Calculated properties

Task: estimate the ωB97M-V//ωB97X-D3(BJ) result for gaseous P(SH) (name: (sulfanyl)phosphorus) (remark: a ground state's spin is unsure).
Answer: contribution of phosphorus 3p atomic orbitals to the molecular orbital that loses an electron on vertical ionization 67 %, contribution of sulfur 3p atomic orbitals to the molecular orbital that loses an electron on vertical ionization 32 % and r_rms of the orbital vacated on vertical ionisation 1.7 Å

Task: estimate the ωB97M-V//ωB97X-D3(BJ) result for gaseous PMe2(iPr) (name: isopropyldimethylphosphine).
Answer: contribution of phosphorus 3p atomic orbitals to the molecular orbital that loses an electron on vertical ionization 65 %, contribution of phosphorus 3s atomic orbitals to the molecular orbital that loses an electron on vertical ionization 12 %, contribution of hydrogen 1s atomic orbitals to the molecular orbital that loses an electron on vertical ionization 12 %, contribution of carbon 2p atomic orbitals to the molecular orbital that loses an electron on vertical ionization 10 % and r_rms of the orbital vacated on vertical ionisation 1.7 Å